1. Pb1 S3 Se2 Zn4 (C2/m): r2SCAN meta-GGA average Zn-site bond length (6 nearest neighbors) 2.653 Å
2. S5 Se2 Zn7 (C2/m): DFT (PBEsol) average Zn-site bond length (6 nearest neighbors) 2.552 Å
3. Pb2 S4 Sn1 Zn1 (C2/m): DFT (PBEsol) average Zn-site bond length (6 nearest neighbors) 2.609 Å